Simulation summary

r²SCAN+U predicts that Sr6NiRu2O12 [C2/m] has a VB1–VB2 splitting in the spin channel of the VBM of 0.14 eV.